Calculated properties

According to ωB97M(2) with measured sublimation enthalpies and rev-vdW-DF2's formation energy of the solid, the reaction Pt(acac)2(g) + SiH3N(CH3)2(g) → PtSi(s) + 2 CH3C(O)CHCCH2(g) + CH3NCH2(g) + H2(g) + 2 H2O(g) (acac: acetylacetonate) (remark: the same calculation in ωB97M-V missed its lab check) has a reaction enthalpy ΔH at T = 298 K of 1.94 eV.
At the r2SCAN+rVV10//rev-vdW-DF2 level, the reaction SiICH2CHCH2* → CH2CHCH2* + SiI* on Si-terminated IrSi(011) (axes b < a < c) (remark: not checked against measurements; an adsorbate has partly split) shows an energy of reaction with all species adsorbed separately of 0.41 eV.
At the r2SCAN molecular dynamics level, the Si primary knock-on atom (PKA) in silicon nitride (β-Si3N4 structure, PKA coordinated by 4 N, 182-atom supercell, 0 K, recoil direction [-0.11 -0.13 0.24 1], 23° from the direction to a bonded neighbor, impact parameter 0.7 Å with the N atom 1.6 Å ahead) (remark: not checked against measurements; from the kinematics of one head-on collision with a free atom) shows a threshold H ion energy for any lasting displacement damage of 402 eV, a threshold He ion energy for any lasting displacement damage of 123 eV, a threshold B ion energy for any lasting displacement damage of 67.0 eV, a threshold F ion energy for any lasting displacement damage of 55.9 eV, a threshold Ar ion energy for any lasting displacement damage of 55.5 eV and a threshold As ion energy for any lasting displacement damage of 67.8 eV.
According to HSE06 ΔSCF on r2SCAN geometries, the nitrogen–carbon complex (N_Ge–C_Ge) in germanium-I (at the measured lattice, charge -1, atom: N with 3 Ge at 1.94 Å, part of the defect) (remark: such values missed their lab check; one k-point can split like atoms by about 0.3 eV) has a ΔEB(N 1s) relative to N_Ge (q = -1) of 0.24 eV.